Computed values

According to r2SCAN+rVV10, the reaction Y-O + HCl → Y-Cl + H-O of one molecule with one Y-O bond in Y2O3 in the amorphous state (at one 2.27 Å bond picked for a low product, with the attacked Y bonded to 7 O, and the leaving O to 4 Y at angles of 93°, 123° and 133° to the bond, in the product) (remark: a learned potential made the glass; other bonds change too; the molecule falls apart with no barrier; the attacked bond doesn't fully break) has an interatomic distance from the attacked Y center to the leaving-group O of 2.29 Å, an Y···Cl separation of the attacked centre and the guest molecule's Cl of 2.90 Å, a d(Cl_molecule–H_transferred) of 4.07 Å and a leaving O–transferred H separation of 0.98 Å.